formula & system & functional & remark & Mo–N bond length of the newly formed bond in the product [angstrom] \\
\hline
amorphous Si$_{3}$N$_{4}$ surface with 4.3 F atoms and 4.3 NH groups per nm² & reaction N-H* + MoF6 → N-MoF5* + HF, 1.16 nm² periodic slab model & r²SCAN+rVV10 & its edge-sharing tetrahedra may be unusually reactive; one patch of a glass that a learned potential made; the slab has a lower form & 1.89 \\